Calculated properties

Task: estimate the the Bethe-Salpeter equation (on r2SCAN's bands) result for CsCaHCl2 (space group P4/mmm, tetragonal).
Answer: S1 exciton binding energy (BSE) 1.272 eV, energy of the first bright exciton relative to the lowest singlet exciton 0.000 meV, energy of the first non-dark singlet exciton relative to the lowest singlet 0.000 meV, first bright exciton's total oscillator strength 2.44 per nm³, lowest bright exciton oscillator strength for optimally polarised light 3.7 per nm³ and singlet–triplet exchange splitting of the lowest exciton 443.7 meV

Q: What does DFT (PBE) give for LuIrH3 (space group Pm-3m)?
A: The calculated density is 12.68 g/cc, the energy relative to competing phases is 75 meV per atom, the cohesive energy of the solid is 4.05 eV atom⁻¹ and the DOS at EF is 0.27 per eV per atom.